Computed values

r2SCAN+rVV10 run on strained Si(001)-2x1:H (+1.5% in-plane, negative for compression), reaction Si2H6(g) + H* → SiH3* + SiH4(g) (exchange with a surface group; the molecule's Si atom gives one of its own H atoms to the leaving group, and takes the surface's) at a surface Si atom, surface cell area 2.44 nm² (remark: not checked against measurements) finished: adsorption energy prior to reaction, negative for binding = -0.36 eV, E(separated products) − E(separated reactants) = -0.29 eV, energy of the adsorbed products relative to the separated reactants, before desorption = -0.44 eV, product desorption energy = 0.15 eV
HSE06-D3(BJ)//r2SCAN+rVV10 run on (101) surface of α-cristobalite SiO₂ with a single-silanol density of 4.9 nm⁻², etch step (*O)3Si(NH2) + H2O(g) → (*O)2Si(NH2)(OH) + *OH (H2O breaking the Si-O back bond), 1.63 nm² supercell (remark: not checked against measurements) finished: pre-reaction adsorption energy (negative = favorable) = -0.57 eV, reaction energy from separated reactants to product = 0.54 eV, net energy change from non-interacting reactants to product at the preferred site among those tested = -0.09 eV